Simulation summary

r2SCAN gives La4Bi3Te [P2/c, no. 13] a mass per unit volume of 7.498 g/cm^3, a mean distance to the closest neighbouring atom of 3.295 Å, a unit cell dimension a of 8.105 Å, a b lattice parameter of 9.366 Å, a unit-cell parameter c of 8.110 Å and a β (conventional cell) of 109.5 deg.

PBEsol predicts that CoNi3Fe2 [P3m1, no. 156] has a mass per unit volume of 9.001 g/cm^3, a mean distance to the closest neighbouring atom of 2.453 Å, a unit cell dimension a of 2.460 Å, a unit-cell parameter c of 12.20 Å and a Fe-site bond length averaged over the 12 nearest neighbours of 2.489 Å.

HSE06+D3 gives CS2 [P4_2/mnm, no. 136] a mass per unit volume of 1.359 g/cm^3, a mean distance to the closest neighbouring atom of 1.542 Å, a unit cell dimension a of 5.450 Å, a unit-cell parameter c of 6.263 Å and an average first-shell bond length around the S site of 1.542 Å. As measured, CS2 (Cmce) has a density of 1.554 g/cm³.

r²SCAN+rVV10 gives VS2 [R-3m, no. 166] (remark: not the ground state; doubtful) a mass per unit volume of 3.407 g/cm^3, a mean distance to the closest neighbouring atom of 2.339 Å, a unit cell dimension a of 3.177 Å, a unit-cell parameter c of 19.25 Å and a V-site bond length averaged over the 6 nearest neighbours of 2.339 Å.

r2SCAN predicts that CaHg3STe3 [Amm2, no. 38] has a mass per unit volume of 6.226 g/cm^3, a mean distance to the closest neighbouring atom of 2.772 Å, a unit cell dimension a of 4.621 Å, a b lattice parameter of 9.288 Å, a unit-cell parameter c of 13.13 Å and a Ca-site bond length averaged over the 4 nearest neighbours of 2.966 Å.

HSE06 predicts that LaY2In3Se6 [C2/c, no. 15] has a mass per unit volume of 5.280 g/cm^3, a mean distance to the closest neighbouring atom of 2.968 Å, a unit cell dimension a of 15.64 Å, a b lattice parameter of 12.68 Å, a unit-cell parameter c of 7.289 Å and a β (conventional cell) of 98.84 deg.

HSE06 predicts that GaAlAs2 [P3m1, no. 156] has a mass per unit volume of 4.462 g/cm^3, a mean distance to the closest neighbouring atom of 2.458 Å, a unit cell dimension a of 4.008 Å, a unit-cell parameter c of 19.78 Å and an As-site bond length averaged over the 4 nearest neighbours of 2.461 Å.

r2SCAN gives NbAu6Ni [P4/mmm, no. 123] a mass per unit volume of 16.49 g/cm^3, a mean distance to the closest neighbouring atom of 2.843 Å and a Nb-site bond length averaged over the 12 nearest neighbours of 2.901 Å.

PBEsol predicts that ZrSiO4 [Cmmm] has a mass per unit volume of 4.927 g/cm^3, a mean distance to the closest neighbouring atom of 1.853 Å, a unit cell dimension a of 6.372 Å, a b lattice parameter of 6.552 Å, a unit-cell parameter c of 2.959 Å and a Zr-site bond length averaged over the 6 nearest neighbours of 2.071 Å. Measurements on ZrSiO4 (zircon, I41/amd) find a density of 4.7 g/cm³ (298 K).

rev-vdW-DF2 gives CrF5 [C2/m, no. 12] a mass per unit volume of 3.207 g/cm^3, a mean distance to the closest neighbouring atom of 1.762 Å, a unit cell dimension a of 9.115 Å, a b lattice parameter of 13.57 Å, a unit-cell parameter c of 4.943 Å and a β (conventional cell) of 95.17 deg.

r2SCAN predicts that SrCu2AsF8 [P-1] has a mass per unit volume of 4.467 g/cm^3, a mean distance to the closest neighbouring atom of 2.026 Å, a unit cell dimension a of 4.300 Å, a b lattice parameter of 5.151 Å, a unit-cell parameter c of 7.477 Å and an As-site bond length averaged over the 8 nearest neighbours of 2.297 Å.

PBEsol predicts that Cs4Rb2SbP [P-6m2] has a mass per unit volume of 3.821 g/cm^3, a mean distance to the closest neighbouring atom of 3.616 Å, a unit cell dimension a of 6.149 Å, a unit-cell parameter c of 11.35 Å and a Rb-site bond length averaged over the 3 nearest neighbours of 3.550 Å.

r2SCAN gives Pd3Fe [P63/mmc] a mass per unit volume of 10.80 g/cm^3, a mean distance to the closest neighbouring atom of 2.703 Å, a unit cell dimension a of 5.498 Å, a unit-cell parameter c of 4.408 Å and a Fe-site bond length averaged over the 12 nearest neighbours of 2.726 Å.

r2SCAN gives Cu2Al2SiGeSe8 [C2, no. 5] a mass per unit volume of 4.609 g/cm^3, a mean distance to the closest neighbouring atom of 2.357 Å, a unit cell dimension a of 7.942 Å, a b lattice parameter of 10.44 Å, a unit-cell parameter c of 7.941 Å and a β (conventional cell) of 90.00 deg.

r2SCAN predicts that La3Te4 [I-43d, no. 220] (under uniaxial strain of +1% in the [110] direction) has a mass per unit volume of 6.689 g/cm^3, a mean distance to the closest neighbouring atom of 3.272 Å, a minimum first-shell coordination distance d_min of Te of 3.268 Å, a d_max from Te to its first coordination shell of 3.715 Å and a mean transverse strain ε_trans of -0.303 %.

PBEsol gives ScOs2 [Fd-3m, no. 227] a mass per unit volume of 14.42 g/cm^3, a mean distance to the closest neighbouring atom of 2.736 Å, a unit cell dimension a of 7.318 Å and a Sc-site bond length averaged over the 16 nearest neighbours of 3.067 Å.